formula	symmetry	system	theory	atomic volume [Å3/atom]
Ru₄AgGa₅	P4/mmm	-	GGA-PBEsol	13.9
Cd₃SeTe₂	Immm	-	AM05	26.0
Ag₂Si₃	P-3m1	-	AM05	17.7
KCdCO₃H	P-6m2	-	r²SCAN	13.4
Ta₃Pd	Cmmm	at 4 GPa	r²SCAN	16.8
AuPd₄	Immm	-	r²SCAN	15.4
BeSe	P6₃/mmc	at 4 GPa	PET-OMat-S+D3(BJ) (machine-learned potential)	13.8
Ba₂MgS₂Br₂	I4/mmm	-	r2SCAN+D4	29.1